At the r²SCAN+rVV10 level, CmSeI (Pmmn) shows a mean atomic volume of 36.7 Å^3/atom.
At the DFT-r2SCAN level, BaPdGe<sub>2</sub> (R-3m) shows a mean atomic volume of 23.9 Å^3/atom.
At the DFT-r2SCAN level, La<sub>2</sub>YAu<sub>2</sub>Zn<sub>2</sub>Si<sub>4</sub> (Immm) shows a mean atomic volume of 20.4 Å^3/atom.
According to DFT-r2SCAN, Na<sub>2</sub>Cm(CO<sub>3</sub>)(PO<sub>4</sub>) (P2<sub>1</sub>/m) has a mean atomic volume of 14.1 Å^3/atom.
At the r²SCAN+U+rVV10 level, CsRbFe<sub>2</sub>Cl<sub>8</sub> (C2/m) shows a mean atomic volume of 32.5 Å^3/atom.
According to DFT-r2SCAN, NbPtB (Cmcm) has a mean atomic volume of 12.7 Å^3/atom.
At the DFT-r2SCAN level, Ag<sub>2</sub>PtF<sub>6</sub> (P4<sub>2</sub>/mnm) shows a mean atomic volume of 15.6 Å^3/atom.
According to r²SCAN+U, Cu2Fe3Sn(PO4)6 (P1) has a mean atomic volume of 12.1 Å^3/atom.
According to DFT-r2SCAN, Ce<sub>2</sub>Pt<sub>3</sub>ZnSi<sub>4</sub> (P-4m2) has a mean atomic volume of 17.9 Å^3/atom.
According to DFT-r2SCAN, Cu3Ge (Pm-3m) has a mean atomic volume of 12.4 Å^3/atom.
At the DFT-r2SCAN level, LaNpO<sub>2</sub>Cl<sub>2</sub> (P4mm) shows a mean atomic volume of 19.0 Å^3/atom.
At the DFT-r2SCAN level, TiMo<sub>7</sub> (P4/mmm) shows a mean atomic volume of 15.6 Å^3/atom.
At the r²SCAN+U+rVV10 level, TlCrI4 (C2/c) shows a mean atomic volume of 44.7 Å^3/atom.
At the DFT-r2SCAN level, ThRu<sub>2</sub>GeSi (I4mm) shows a mean atomic volume of 17.7 Å^3/atom.
According to DFT-r2SCAN, Pd<sub>2</sub>AuBi<sub>2</sub> (Immm) has a mean atomic volume of 21.1 Å^3/atom.
According to DFT-r2SCAN, Pt<sub>15</sub>ZnSn<sub>4</sub> (P4/mmm) has a mean atomic volume of 16.0 Å^3/atom.